Rh3Pd3Sn2Ge (P-62m); DFT (r2SCAN); calculated bandgap 0.00 eV
cesium tetrathiotungstate (Cmc2_1, no. 36); r²SCAN+rVV10; calculated bandgap 2.39 eV